1. Hf4Zr2CS5 in Cm: MACE-MPA-0 (machine-learned potential) (remark: doubtful: this method may have relaxed the cell to another structure than the given one; without LO-TO splitting) highest zone-center phonon 521 cm⁻¹